DFT results

Task: estimate the PBEsol result for a single Ni adatom on Ti(0001) under 1.5% of biaxial tension (remark: not checked against measurements; the adatom is metastable, as it's lower once it enters or rearranges the surface).
Answer: activation energy for adatom hopping along the easiest direction 0.185 eV